Within r2SCAN+rVV10, triclinic C10H18Cu2N4O10 [P-1] is found to have a mh* at 17° from [10−1] of 4.0 m0 and a mh* at 15° from [101] of 17 m0. orthorhombic NaNd4N2I7 [Pna21] was studied in r2SCAN+rVV10, where its hole mass parallel to the c-axis equals 0.42 m0, its hole mass along the b-axis equals 1.6 m0 and its mh* along a equals 3.5 m0. Within r2SCAN+rVV10, monoclinic SnI2 [C2/m] is found to have a hole mass along the b-axis of 0.51 m0, a hole effective mass at 16° from the a axis of 0.80 m0 and a hole eff. mass (16° from ab-plane normal) of 0.96 m0. Within r2SCAN+U, monoclinic ZnNi3(P2O7)2 [P21/c] is found to have a hole effective mass at 2° from the c axis of 9.8 m0, a hole mass along the b-axis of 20 m0 and a hole mass 2° off the bc-plane normal of 25 m0. Within r2SCAN+U, orthorhombic Rb3WF8 [Cmc21] is found to have a hole mass along the b-axis of 33 m0. orthorhombic CsPdCl3 [Ibam] was studied in r2SCAN+rVV10, where its mh* along a equals 5.1 m0, its hole mass along the b-axis equals 11 m0 and its hole mass parallel to the c-axis equals 13 m0. orthorhombic ordered Mg0.5Zn0.5Se [Pmn21] was studied in r2SCAN+rVV10, where its mh* along a equals 0.48 m0, its hole mass parallel to the c-axis equals 1.0 m0 and its hole mass along the b-axis equals 2.6 m0. trigonal NaLiPuCl6 [P-31c] was studied in r2SCAN+rVV10, where its mh (∥ ab) equals 3.9 m0 and its hole mass parallel to the c-axis equals 9.1 m0. Within r²SCAN, monoclinic K2U2MoO10 [P21/c] is found to have a hole mass parallel to the c-axis of 2.7 m0, a hole mass along the b-axis of 32 m0 and a mh* normal to the bc plane of 40 m0. monoclinic ordered Sr0.75Ca0.25VO3 [P2/m] was studied in r2SCAN+U, where its mh* at 19° from [101] equals 2.9 m0, its mh* at 18° from [10−1] equals 7.3 m0 and its hole mass along the b-axis equals 8.0 m0. monoclinic CeIBr3 [C2/m] was studied in r2SCAN+rVV10, where its hole mass along the b-axis equals 5.4 m0, its mh* at 6° from [101] equals 5.5 m0 and its mh* at 17° from [10−1] equals 7.5 m0. Y4RuCl4 [C2/c] was studied in r2SCAN+rVV10, where its hole mass parallel to the c-axis equals 0.71 m0, its hole mass along the b-axis equals 7.2 m0 and its mh* along a equals 7.3 m0. Within r²SCAN, triclinic LaB2O4Br [P-1] is found to have a hole effective mass at 8° from the normal to the ac plane of 0.63 m0 and a hole effective mass at 2° from the a axis of 6.3 m0. monoclinic TlAgIrF6 [C2] was studied in r²SCAN, where its mh* at 20° from [10−1] equals 4.9 m0, its hole mass along the b-axis equals 7.5 m0 and its hole eff. mass (20° from ab-plane normal) equals 9.5 m0. triclinic RbPH2Cl8 [P-1] was studied in r2SCAN+rVV10, where its hole mass 5° off the bc-plane normal equals 3.2 m0, its hole effective mass at 2° from the c axis equals 8.0 m0 and its effective mass of holes normal to the (010) plane equals 33 m0. Within r²SCAN, K8Pd3H8 [C2/m] is found to have a hole mass 13° off the bc-plane normal of 2.4 m0, a hole effective mass at 13° from the c axis of 6.2 m0 and a hole mass along the b-axis of 10 m0. MnGaNbO6 [P42nm] was studied in r2SCAN+U, where its mh (∥ ab) equals 1.6 m0 and its hole mass parallel to the c-axis equals 2.0 m0. orthorhombic LaScSe3 [Pnma] was studied in r2SCAN+rVV10, where its hole mass along the b-axis equals 0.37 m0, its mh* along a equals 0.38 m0 and its hole mass parallel to the c-axis equals 1.6 m0. Within r2SCAN+rVV10, orthorhombic Ba4PoSe3 [Pmmm] is found to have a mh* along a of 0.34 m0, a hole mass parallel to the c-axis of 0.84 m0 and a hole mass along the b-axis of 1.4 m0. Within r2SCAN+rVV10, trigonal CsLiSbCl6 [P312] is found to have a mh (∥ ab) of 24 m0. Within r2SCAN+U+rVV10, KTl3Co2Cl8 [P-3m1] is found to have a mh (∥ ab) of 9.0 m0 and a hole mass parallel to the c-axis of 11 m0. Within r2SCAN+rVV10, Ba6N3HCl2 [P-3m1] is found to have a mh (∥ ab) of 2.1 m0 and a hole mass parallel to the c-axis of 3.3 m0. Within r2SCAN+rVV10, monoclinic Ca3CeTh2P6 [C2/m] is found to have a hole mass along the b-axis of 0.89 m0, a mh* along a of 0.89 m0 and a mh* (⊥ ab plane) of 1.1 m0. monoclinic BaCa2PuCl8 [P2/m] was studied in r2SCAN+rVV10, where its hole mass along the b-axis equals 8.7 m0. Within r²SCAN, rhombohedral BaZn3(CO3)4 [R32] is found to have a mh (∥ ab) of 2.7 m0 and a hole mass parallel to the c-axis of 8.7 m0. Within r2SCAN+rVV10, rhombohedral BaSrBiAt [R3m] is found to have a mh (∥ ab) of 1.5 m0 and a hole mass parallel to the c-axis of 2.0 m0. Within r2SCAN+U+rVV10, monoclinic K2PbVCl8 [P2/m] is found to have a [101] hole mass of 0.67 m0 and a hole mass along the b-axis of 5.9 m0. orthorhombic BeInF3 [Pnma] was studied in r²SCAN, where its hole mass parallel to the c-axis equals 0.61 m0, its mh* along a equals 2.4 m0 and its hole mass along the b-axis equals 2.6 m0. Within r2SCAN+rVV10, monoclinic C8H18Cu2I2N2 [P21/c] is found to have a mh* (⊥ ab plane) of 5.5 m0 and a hole mass along the b-axis of 11 m0. Within r2SCAN+U, orthorhombic Cu2FeOCl2 [Cmc21] is found to have a mh* along a of 2.4 m0, a hole mass parallel to the c-axis of 5.1 m0 and a hole mass along the b-axis of 26 m0. rhombohedral Rb3NbPoSe3 [R3m] was studied in r2SCAN+rVV10, where its mh (∥ ab) equals 3.5 m0 and its hole mass parallel to the c-axis equals 1.7 m0. orthorhombic Li2CuBr2Cl [Cmc21] was studied in r²SCAN, where its hole mass parallel to the c-axis equals 3.4 m0 and its hole mass along the b-axis equals 26 m0.